Computed values

At the r2SCAN+rVV10 level, RhMgKCl6 in P312 shows a shortest Rh–Cl distance of 2.35 Å, a shortest Mg–Cl distance of 2.49 Å and a shortest K–Cl distance of 3.07 Å.
According to r2SCAN meta-GGA, Sc6RuGe2 in P-62m has a shortest Sc–Ru distance of 2.69 Å and a shortest Sc–Ge distance of 2.79 Å.
At the r2SCAN+U level, FeBi25O39 in P1 shows a shortest Fe–O distance of 1.88 Å and a shortest Bi–O distance of 2.06 Å.
According to r2SCAN meta-GGA, La2YAl in P4/mmm has a nearest-neighbour spacing d(La–La) of 3.42 Å and a shortest Y–Al distance of 3.42 Å.
At the r2SCAN+rVV10 level, Ba2Sr2Sb2O in I4/mmm shows a shortest Sr–O distance of 2.53 Å, a shortest Ba–O distance of 3.00 Å and a shortest Sr–Sb distance of 3.47 Å.
According to r2SCAN+rVV10, Cs2Se2Cl in C2/m has a nearest-neighbour spacing d(Se–Se) of 2.50 Å and a shortest Cs–Cl distance of 3.31 Å.
At the r2SCAN meta-GGA level, NpNaO4 in Cmmm shows a shortest Np–O distance of 1.82 Å and a shortest Na–O distance of 2.35 Å.
At the r2SCAN meta-GGA level, AlFe5 in Cmmm shows a nearest-neighbour spacing d(Fe–Fe) of 2.46 Å and a shortest Fe–Al distance of 2.50 Å.